Simulation summary

clean Ru(0001) vs. amorphous InGaZnO4 with 6.9 OH/nm², initial uptake of bis(ethylcyclopentadienyl)ruthenium after the inhibitor (dimethylamino)trimethylsilane (100 Pa; a layer with a one-molecule gap in each cell wherever it stays), precursor at 10 Pa / transition-state theory on rev-vdW-DF2//r2SCAN+rVV10 (no better than guessing on published processes) (remark: this method missed its lab check on sticking probabilities; first steps on ideal surfaces, not a film's selectivity; one patch of a glass that a learned potential made; the slab has a lower form; this approach missed its lab check on selectivity; uptake on InGaZnO4 may be too low; uptake on Ru(0001) may be too high) / log10 of the ratio of the uptake rate on Ru(0001) to that on InGaZnO4 at 150 °C 48.3 / log10 of the ratio of the uptake rate on Ru(0001) to that on InGaZnO4 at 250 °C 40.1 / log10 of the ratio of the uptake rate on Ru(0001) to that on InGaZnO4 at 350 °C 34.6